Computed values

C_i near the SiO2/4H-SiC(11-20) interface, 1.3 Å into the amorphous SiO2 from interface 2, bonded to 1 C + 1 H + 1 O + 1 Si at charge +2, bonded to 1 O + 2 Si at charge -2
functional: TASK
remark: one site in one model; one charge is only metastable; includes a wider rearrangement of the stack; the same calculation in HSE06 missed its lab check
transition level above valence band of 4H-SiC (-1/-2): 3.52 eV